At the r2SCAN+rVV10 level, a short-circuited metal-ferroelectric-metal capacitor with (001)-oriented Pca21 Hf0.5Zr0.5O2 and RuAl(110) electrodes (8 cation planes thick, ordered alloy, CsCl-type RuAl strained to fit the film, abrupt single-domain model, polarization counted from cubic fluorite, with 1/2 N added for each outermost cation at its top interface, polarized toward the top interface, planes counted from the interface that the polarization points away from) (remark: not checked against measurements) shows a layer-averaged cation Bader charge (cation layer 7) of 2.66 e and a layer-averaged cation Bader charge (cation layer 8) of 2.46 e.

At the HISS level, interstitial N near the Si4O5N2/Si(001) interface (depth 1.5 Å into Si measured from interface 2, 3 Si neighbours bonded at charge +1, 2 Si at charge -1, Fermi energy at the Si VBM, N2-molecule reference) (remark: one site in one model; not checked against measurements) shows a formation energy of the defect with charge q = -1 of 1.04 eV.

At the r2SCAN+rVV10 level, a free-standing (111) film of 10 cation layers cut from polar orthorhombic (Pca21) HfO2 (polar axis c, bare) (remark: not checked against measurements) shows a layer-resolved ECoN, cation layer 7 from the positive (P+) polar surface of 6.6, a layer-resolved ECoN, cation layer 8 from the positive (P+) polar surface of 6.6, a layer-resolved ECoN, cation layer 9 from the positive (P+) polar surface of 6.7 and a layer-resolved ECoN, cation layer 10 from the positive (P+) polar surface of 5.7.

At the r2SCAN+rVV10 level, an adsorbed Ni monomer on Si(100)-(2×1) with one Cl at each end of every surface dimer (remark: this method missed its lab check on barriers; the adatom is metastable, as it's lower once it enters or rearranges the surface; it may sink or react before it hops; it lies within the top layers, so is no ordinary adatom; the saddle lies beneath the surface) shows a lowest hopping diffusion barrier of 0.772 eV.